ε-tricopper antimonide, (100) surface, 4.3 Å film
functional: GGA-PBE
mean NN distance: 2.573 Å
height difference between the highest and lowest nuclei in the film: 2.658 Å
minimum interatomic distance: 2.510 Å

LuGa3, (111) film, about 10 Å thick, with Al for the outermost Ga
functional: GGA-PBE
mean NN distance: 2.930 Å
z_max − z_min of the atomic positions: 7.561 Å
minimum distance d_min from a substitution site to any atom in the rest of the slab: 2.988 Å